DFT results

We ran BEEF-vdW on tetragonal Cr<sub>2</sub>Ru<sub>3</sub>Ga (P4/mmm, No. 123) and found that its mean density of states in a window of roughly ±0.2 eV centred on E<sub>F</sub> is 0.887 states/eV per atom, its near-E<sub>F</sub> spin polarization is 76.16 %, its maximum site-projected spin moment is 1.621 Bohr magnetons, its E<sub>MAE</sub> (easy axis > 0) is 0.019 meV atom⁻¹, its magnetocrystalline anisotropy energy density (positive for an easy axis) is 0.235 MJ/m³ and its orbital moment m<sub>orb</sub> of the most strongly magnetic element is 0.019 Bohr magnetons. When orthorhombic Ti<sub>5</sub>Pb (Cmmm, No. 65) is calculated with r2SCAN, the mean density of states in a window of roughly ±0.2 eV centred on E<sub>F</sub> is 1.125 states/eV per atom. We ran HSE06 on CaAg6Pb2 (P4/mmm) (remark: doubtful: the k-mesh, or the interpolation on it, may be too coarse) and found that its mean density of states in a window of roughly ±0.2 eV centred on E<sub>F</sub> is 0.309 states/eV per atom. When monoclinic Tl<sub>2</sub>TaCl<sub>2</sub>Br<sub>4</sub> (C2/m, No. 12) is calculated with PBEsol (remark: doubtful: a missing or small moment may come from starting with too little spin, or none), the mean density of states in a window of roughly ±0.2 eV centred on E<sub>F</sub> is 0.864 states/eV per atom.